{"compound": "orthorhombic Ga₆AlAsSb₆", "space_group": "Imm2", "system": "neutral Al interstitial, periodic cell with 28 atoms", "method": "r2SCAN", "largest shift of a host atom [Å]": 0.167}